{"compound": "a-SiO2 with an OH site density of 4.1 sites/nm²", "system": "reaction O-[C2H6ClSi]* + MoO2Cl2 → O-MoOCl2(O[C2H6ClSi])* at a full inhibitor layer of dichlorodimethylsilane (bound by SiMe2Cl2 + H* → SiC2H6Cl* + HCl; 2.8 per nm²), less one molecule per cell,, 1.45 nm² cell", "method": "optB88-vdW//r2SCAN+rVV10", "remark": "not checked against measurements; an unconfirmed saddle; one patch of a glass that a learned potential made; the slab has a lower form", "ΔE_TS (vs. separated reactants) [eV]": 1.19, "transition-state energy relative to the adsorbed state [eV]": 1.95}
{"compound": "a-Si3N4 slab terminated by NH2 (4.3 nm⁻²) and NH (4.3 nm⁻²)", "system": "reaction N-H* + HfCl4 → N-HfCl3* + HCl at a full inhibitor layer of dichlorodimethylsilane (bound by SiMe2Cl2 + H* → SiC2H6Cl* + HCl; 2.6 per nm²), less one molecule per cell,, 1.16 nm² cell", "method": "r2SCAN+rVV10", "remark": "not checked against measurements; from a constrained structure, not a true saddle; its edge-sharing tetrahedra may be unusually reactive; one patch of a glass that a learned potential made; the products lie above the transition state; the slab has a lower form", "ΔE_TS (vs. separated reactants) [eV]": -0.52, "ΔE‡ shift of the TS level by the inhibitor (inhibited − uninhibited, best site on each) [eV]": 0.77}
{"compound": "clean Ru(0001)", "system": "reaction MoCl5 → MoCl5* (between the inhibitors) at a full inhibitor layer of butanethiol (bound by BuSH → C4H9S* + ½ H2; 5.7 per nm²), less one molecule per cell,, 1.57 nm² cell", "method": "rev-vdW-DF2//r2SCAN+rVV10", "remark": "not checked against measurements; the inhibitors move aside, over an unknown barrier; the top may be a constrained point on the way into the layer", "ΔE_TS (vs. separated reactants) [eV]": -1.23}